Calculated properties

Crystal, Space group, Case, Functional, Result, observed
As5GaIn6Sb2, Cm, -, r2SCAN, unit cell dimension a 7.565 Å; cell parameter along the b axis 4.368 Å; c lattice constant 25.18 Å, -
In2OY4, P21/m, "C_O, sublattice concentration 1/4", PBEsol, ΔE_sub 6.27 eV, -
copper zinc silicon sulfide, Pc, -, HSE06, calculated width of the largest electronic gap close to E_F 3.050 eV; calculated HOMO-LUMO gap 3.050 eV, "Cu2ZnSiS4 (phase not stated): optical gap 3.25 eV (300 K, unpolarized light, optical absorption)"
Al3AsBiGaP2, Cm, -, LDA, volume 23.1 Å^3/atom, -